{"compound": "Fe4Pt5Ni", "space_group": "P4/mmm", "system": "(101) surface, 10.6 Å film", "method": "HISS", "DOS within ~0.2 eV of EF [states/eV per atom]": 0.294, "spin polarization around the Fermi energy [%]": -20.94}
{"compound": "(010) Ru5Pt2 surface", "space_group": "Immm", "system": "3.8 Å film", "method": "DFT-PBEsol", "DOS within ~0.2 eV of EF [states/eV per atom]": 1.662}
{"compound": "(10-10) ScPdGa surface", "space_group": "P-62m", "system": "6.3 Å film", "method": "DFT (r2SCAN)", "DOS within ~0.2 eV of EF [states/eV per atom]": 0.822}
{"compound": "(11-20) HfTiNi2 surface", "space_group": "R-3m", "system": "8.3 Å film", "method": "DFT-PBEsol", "DOS within ~0.2 eV of EF [states/eV per atom]": 0.978}
{"compound": "HfVS2Te2", "space_group": "P2/m", "method": "rev-vdW-DF2", "DOS within ~0.2 eV of EF [states/eV per atom]": 0.614, "spin polarization around the Fermi energy [%]": 59.04, "largest on-site spin moment [μ_B]": 1.234}
{"compound": "L12 AuCu3", "space_group": "Pm-3m", "system": "(311) surface, 4.5 Å film", "method": "r2SCAN+SOC", "DOS within ~0.2 eV of EF [states/eV per atom]": 0.328}
{"compound": "SrCuGaSi2", "space_group": "I-4m2", "method": "mBEEF", "DOS within ~0.2 eV of EF [states/eV per atom]": 0.175}
{"compound": "WPt2Ni", "system": "slab model of the (100) surface, about 10 Å thick ({110} on the underlying tetragonal axes), with Pd for the outermost Ni", "method": "DFT (r2SCAN)", "DOS within ~0.2 eV of EF [states/eV per atom]": 0.667}
{"compound": "(110) TiPtAu surface", "space_group": "I4mm", "system": "7.1 Å film", "method": "TASK", "DOS within ~0.2 eV of EF [states/eV per atom]": 0.609}
{"compound": "IrIn2O6", "space_group": "Pnnm", "system": "(001) surface, 8.7 Å film", "method": "hybrid DFT (HSE06)", "DOS within ~0.2 eV of EF [states/eV per atom]": 0.196}
{"compound": "(11-20) Gd2Tl surface", "space_group": "P63/mmc", "system": "5.4 Å film", "method": "hybrid DFT (HSE06)", "DOS within ~0.2 eV of EF [states/eV per atom]": 0.591, "spin polarization around the Fermi energy [%]": -0.73}
{"compound": "(100) LaZnNiGe2 surface", "space_group": "I-4m2", "system": "8.3 Å film", "method": "hybrid DFT (HSE06)", "DOS within ~0.2 eV of EF [states/eV per atom]": 0.386}
{"compound": "Ag2CuAl2", "space_group": "Imm2", "system": "(010) surface, 7.5 Å film", "method": "SCAN+rVV10", "DOS within ~0.2 eV of EF [states/eV per atom]": 0.411}
{"compound": "(10-11) Co3Ni2 surface", "space_group": "R-3m", "system": "8.5 Å film", "method": "DFT (LDA)", "DOS within ~0.2 eV of EF [states/eV per atom]": 1.228, "spin polarization around the Fermi energy [%]": -72.50, "largest on-site spin moment [μ_B]": 1.831}
{"compound": "Zr6CO2", "system": "slab model of the (10-10) surface, about 15 Å thick (on the ordered crystal's own axes), with N for the outermost O", "method": "DFT-PBEsol", "DOS within ~0.2 eV of EF [states/eV per atom]": 0.846}
{"compound": "(001) YRu4Sn6 surface", "space_group": "I-42m", "system": "14.7 Å film", "method": "DFT-PBEsol", "DOS within ~0.2 eV of EF [states/eV per atom]": 0.482}
{"compound": "(10-10) Ti2RuAl3 surface", "space_group": "P63/mmc", "system": "8.8 Å film", "method": "DFT (r2SCAN)", "DOS within ~0.2 eV of EF [states/eV per atom]": 0.982}
{"compound": "(110) WFe2Al surface", "space_group": "P4/mmm", "system": "16.1 Å film", "method": "MS-B86bl", "DOS within ~0.2 eV of EF [states/eV per atom]": 0.512}
{"compound": "(10-10) TiCu3 surface", "space_group": "P63/mmc", "system": "9.2 Å film", "method": "DFT (r2SCAN)", "DOS within ~0.2 eV of EF [states/eV per atom]": 0.633}
{"compound": "Ag2TcBr6", "space_group": "R-3", "system": "free-standing 2D crystal, 1 layer", "method": "DFT (r2SCAN)", "DOS within ~0.2 eV of EF [states/eV per atom]": 1.256}
{"compound": "(110) Sc2NiIn surface", "space_group": "P4/mmm", "system": "11.2 Å film", "method": "DFT (LDA)", "DOS within ~0.2 eV of EF [states/eV per atom]": 0.812}
{"compound": "(110) NbW4 surface", "space_group": "C2/m", "system": "4.2 Å film", "method": "SCAN+rVV10", "DOS within ~0.2 eV of EF [states/eV per atom]": 0.917}
{"compound": "Eu2O2S", "space_group": "P-3m1", "method": "DFT (r2SCAN)", "DOS within ~0.2 eV of EF [states/eV per atom]": 0.638, "spin polarization around the Fermi energy [%]": 100, "largest on-site spin moment [μ_B]": 5.939}
{"compound": "La2PdZn", "space_group": "P21/m", "method": "BLYP", "DOS within ~0.2 eV of EF [states/eV per atom]": 0.967}
{"compound": "Pd7Cu5", "system": "slab model of the (100) surface, about 7 Å thick ({10-10} on the underlying hexagonal axes), with Zn for the outermost Cu", "method": "DFT (LDA)", "DOS within ~0.2 eV of EF [states/eV per atom]": 1.168}
{"compound": "CaRhBi2", "space_group": "P4/nmm", "method": "r2SCAN+SOC", "DOS within ~0.2 eV of EF [states/eV per atom]": 0.718}
{"compound": "(11-20) Ba3SrPt3 surface", "space_group": "R-3", "system": "9.3 Å film", "method": "DFT (r2SCAN)", "DOS within ~0.2 eV of EF [states/eV per atom]": 0.500}
{"compound": "SrIrBN", "space_group": "P4/nmm", "system": "(100) surface, 9.4 Å film", "method": "hybrid DFT (HSE06)", "DOS within ~0.2 eV of EF [states/eV per atom]": 0.279}
{"compound": "(0001) TaZn3 surface", "space_group": "P63/mmc", "system": "11.1 Å film", "method": "DFT (r2SCAN)", "DOS within ~0.2 eV of EF [states/eV per atom]": 0.501}
{"compound": "(001) LaPtAl surface", "space_group": "Pnma", "system": "15.6 Å film", "method": "MS-PBEl", "DOS within ~0.2 eV of EF [states/eV per atom]": 0.698}
{"compound": "Sc2SnN", "system": "slab model of the (11-20) surface, about 10 Å thick (on the ordered crystal's own axes)", "method": "hybrid DFT (HSE06)", "DOS within ~0.2 eV of EF [states/eV per atom]": 0.361}
{"compound": "W2GeSi3", "space_group": "P21/m", "system": "(100) surface, 9.1 Å film", "method": "v2-sregTM", "DOS within ~0.2 eV of EF [states/eV per atom]": 0.453}